1. Zn₂AuCu₂ [C2/m]: r2SCAN meta-GGA plasma frequency 8.40 eV, rms Fermi velocity 12.5 ×10⁵ m/s, resistivity times mean free path 8.97 ×10⁻¹⁶ Ω m², lowest plasma frequency 7.23 eV, highest plasma frequency 9.48 eV, resistivity times mean free path along best axis 7.41 ×10⁻¹⁶ Ω m²
2. AlPt₆Pd₅ [Immm]: r2SCAN meta-GGA plasma frequency 4.50 eV, rms Fermi velocity 3.07 ×10⁵ m/s, resistivity times mean free path 9.03 ×10⁻¹⁶ Ω m², lowest plasma frequency 4.16 eV, highest plasma frequency 4.89 eV, resistivity times mean free path along best axis 7.87 ×10⁻¹⁶ Ω m²
3. CaInBi [Pnma]: r²SCAN+rVV10 plasma frequency 2.72 eV, rms Fermi velocity 6.13 ×10⁵ m/s, resistivity times mean free path 41.8 ×10⁻¹⁶ Ω m², lowest plasma frequency 2.52 eV, highest plasma frequency 2.89 eV, resistivity times mean free path along best axis 36.9 ×10⁻¹⁶ Ω m²
4. Rh₃MgSc₄ [P4/mmm]: r2SCAN meta-GGA plasma frequency 3.86 eV, rms Fermi velocity 3.71 ×10⁵ m/s, resistivity times mean free path 13.1 ×10⁻¹⁶ Ω m², lowest plasma frequency 3.70 eV, highest plasma frequency 4.16 eV, resistivity times mean free path along best axis 11.7 ×10⁻¹⁶ Ω m²
5. Rh₆Fe₅Ge [P2/m]: r2SCAN meta-GGA plasma frequency 3.72 eV, rms Fermi velocity 4.91 ×10⁵ m/s, resistivity times mean free path 21.1 ×10⁻¹⁶ Ω m², lowest plasma frequency 3.40 eV, highest plasma frequency 4.10 eV, resistivity times mean free path along best axis 17.6 ×10⁻¹⁶ Ω m²
6. FrCs8 [I4/mmm]: r2SCAN meta-GGA plasma frequency 2.76 eV, rms Fermi velocity 5.53 ×10⁵ m/s, resistivity times mean free path 36.8 ×10⁻¹⁶ Ω m², lowest plasma frequency 2.63 eV, highest plasma frequency 2.82 eV, resistivity times mean free path along best axis 35.8 ×10⁻¹⁶ Ω m²
7. Y₈CN₃S₃ [R-3m]: r2SCAN meta-GGA plasma frequency 3.34 eV, rms Fermi velocity 5.00 ×10⁵ m/s, resistivity times mean free path 23.6 ×10⁻¹⁶ Ω m², lowest plasma frequency 2.80 eV, highest plasma frequency 3.58 eV, resistivity times mean free path along best axis 21.0 ×10⁻¹⁶ Ω m²
8. PbCdEu [P6₃mc]: r2SCAN meta-GGA plasma frequency 1.46 eV, rms Fermi velocity 4.28 ×10⁵ m/s, resistivity times mean free path 105 ×10⁻¹⁶ Ω m², lowest plasma frequency 1.05 eV, highest plasma frequency 1.63 eV, resistivity times mean free path along best axis 87.3 ×10⁻¹⁶ Ω m²